{"formula": "Mn2IBr2F", "sg": "#156", "xc": "r2SCAN+U+rVV10", "θCW [K]": -29}